β-N4Si3 in P63/m, #176, (O(N)–O(N)) defect complex | hybrid DFT (HSE06) (remark: the host may rearrange around O_N–O_N(-2); some electrons of O_N–O_N(-3) may be the host's own) | (2-/3-) defect level above the top of the valence band 5.46 eV | (2-/3-) defect level below the bottom of the conduction band 0.32 eV